Computed values

When VO2 (space group I4/m) is calculated with PBEsol+DMFT, the calculated band gap is 0.00 eV. As measured, VO2 (phase not stated) has an optical gap of 0.6 eV (threshold of d-d transitions, semiconducting phase, optical absorption).
We ran HSE06+D3(BJ) on VSe2H (space group R3m) and found that its calculated band gap is 1.38 eV.
We ran PBEsol+DMFT on Y3Rh2Au3 (space group P-62m) and found that its calculated band gap is 0.00 eV.
We ran DFT (r2SCAN) on the (100) Sc4SiPS2 surface (space group I-4m2) (5.2 Å thick layer) and found that its calculated band gap is 0.00 eV.
We ran DFT-PBEsol on LaPtPdIn (space group R3m) and found that its calculated band gap is 0.00 eV.
When the (010) CuGa2AsSe2 surface (space group Cmc2_1) (6.8 Å thick layer) is calculated with HSEsol, the calculated band gap is 1.83 eV.
We ran hybrid DFT (HSE06) on a (010) film of IrAsTe (about 12 Å thick) and found that its calculated band gap is 1.08 eV.
We ran HISS on the (100) SrAg3Ga surface (space group I4mm) (4.7 Å thick layer) and found that its calculated band gap is 0.00 eV.
When the (110) surface of Sc5Ir4Pd (space group P4/mmm) (6.7 Å film) is calculated with hybrid DFT (HSE06), the calculated band gap is 0.00 eV.
We ran HISS on InGa3BP5 (space group R3m) and found that its calculated band gap is 1.23 eV.
When the (100) TaNb2C3 surface (space group P4/nmm) (7.9 Å thick layer) is calculated with r2SCAN+SOC, the calculated band gap is 0.00 eV.
When Ba2Pd2Se3S (space group Pm) is calculated with evGW0@PBEsol, the calculated band gap is 0.77 eV.
When the (100) Pb3Sn2SeTe4 surface (space group Imm2) (8.9 Å thick layer) is calculated with hybrid DFT (HSE06), the calculated band gap is 0.93 eV.
When the (100) Y4SiAs2Se surface (space group I-4m2) (11.5 Å thick layer) is calculated with r2SCAN+D3(BJ), the calculated band gap is 0.00 eV.
When the (001) AmI2 surface (space group P2_1/c) (7.6 Å thick layer) is calculated with hybrid DFT (HSE06), the calculated band gap is 1.67 eV.
When LaOH (space group R-3m) is calculated with DFT-PBEsol, the calculated band gap is 2.86 eV.